{"compound": "Hf2ZrNi3Ga3", "space_group": "Amm2", "method": "MS-B86bl", "remark": "doubtful: it includes the strain energy of another functional's geometry", "mixing energy relative to HfNiGa and ZrNiGa in the P-62m structure [meV per atom]": 0.693}